Simulation summary

the aqueous reaction HF + SiHF2(OH) → SiF3(OH) + H2, undissociated molecules at 1 mol/L in pure water, no explicit solvent by r2SCAN-D4/SMD//B3LYP-D4 (remark: checked against only a few measurements; the continuum hydrates HF too weakly) → free-energy change ΔG from reactants to products at 25 °C -116.6 kJ/mol
the aqueous reaction NH3 + SiH(OSiH3)3 → Si(NH2)(OSiH3)3 + H2, undissociated molecules at 1 mol/L in pure water, no explicit solvent by PBE0-D3(BJ)/SMD//B3LYP-D4 (remark: checked against only a few measurements) → free-energy change ΔG from reactants to products at 25 °C -36.5 kJ/mol
aqueous transformation of the reactants H2O and Zn(OH)(OSn(OH)3)(H2O)2 into the products Sn(OH)4 and Zn(OH)2(H2O)2, 1 M undissociated species in pure water, implicit solvent only by ωB97M-V/SMD//B3LYP-D4 (remark: checked against only a few measurements) → free-energy change ΔG from reactants to products at 25 °C -2.0 kJ/mol, E_el(products) − E_el(reactants) 42.7 kJ/mol
the aqueous reaction H2O + SiBr(SiH3)3 → HBr + Si(OH)(SiH3)3, undissociated molecules at 1 mol/L in pure water, no explicit solvent by ωB97M-V/SMD//B3LYP-D4 (remark: checked against only a few measurements) → free-energy change ΔG from reactants to products at 25 °C 26.5 kJ/mol, E_el(products) − E_el(reactants) 43.5 kJ/mol
solution-phase reaction HF + Si(OSiH3)3(OP(O)(OH)2) = SiF(OSiH3)2(OP(O)(OH)2) + SiH3(OH) (forward direction, solvent: water), 1 M undissociated species in pure water, implicit solvent only by r2SCAN-D4/SMD//B3LYP-D4 (remark: checked against only a few measurements; the continuum hydrates HF too weakly) → free-energy change ΔG from reactants to products at 25 °C -27.0 kJ/mol
the aqueous reaction CH3C(O)OOH + Si(OH)(SiH3)2(OSiH3) → CH3COOH + Si(OH)(SiH3)(OSiH3)2, undissociated molecules at 1 mol/L in pure water, no explicit solvent by DLPNO-CCSD(T)/CBS//B3LYP-D4 plus ωB97M-V/SMD solvation (remark: checked against only a few measurements) → free-energy change ΔG from reactants to products at 25 °C -556.4 kJ/mol
aqueous-phase reaction between H2O and Si(OH)(SiH3)2(SnH3) forming Si(OH)2(SiH3)(SnH3) and SiH4, 1 M undissociated species in pure water, implicit solvent only by PBE0-D3(BJ)/SMD//B3LYP-D4 (remark: checked against only a few measurements) → free-energy change ΔG from reactants to products at 25 °C -75.1 kJ/mol
aqueous H2O + Si(OH)3(OSiF2(OH)) reaction that gives SiF2(OH)2 + Si(OH)4, 1 M undissociated species in pure water, implicit solvent only by r2SCAN-D4/SMD//B3LYP-D4 (remark: checked against only a few measurements) → free-energy change ΔG from reactants to products at 25 °C -2.9 kJ/mol
the aqueous reaction CH3C(O)OOH + Si(GeH3)4 → CH3COOH + Si(GeH3)3(OGeH3), undissociated molecules at 1 mol/L in pure water, no explicit solvent by DLPNO-CCSD(T)/CBS//B3LYP-D4 plus ωB97M-V/SMD solvation (remark: checked against only a few measurements) → free-energy change ΔG from reactants to products at 25 °C -405.8 kJ/mol
aqueous-phase reaction between Si(NH2)3(NHCH3) and H2O forming CH3(NH2) and Si(OH)(NH2)3, 1 M undissociated species in pure water, implicit solvent only by r2SCAN-D4/SMD//B3LYP-D4 (remark: checked against only a few measurements) → free-energy change ΔG from reactants to products at 25 °C -59.4 kJ/mol
aqueous-phase reaction between HF and GeH3(GeH3) forming GeH2F(GeH3) and H2, 1 M undissociated species in pure water, implicit solvent only by LC-ωPBE-D3(BJ)/SMD//B3LYP-D4 (remark: checked against only a few measurements; the continuum hydrates HF too weakly) → free-energy change ΔG from reactants to products at 25 °C -25.3 kJ/mol
aqueous-phase reaction between HBr and Ga(OH)2(SbH2)(H2O) forming GaBr(OH)2(H2O) and SbH3, 1 M undissociated species in pure water, implicit solvent only by PBE0-D3(BJ)/SMD//B3LYP-D4 (remark: checked against only a few measurements) → free-energy change ΔG from reactants to products at 25 °C -66.6 kJ/mol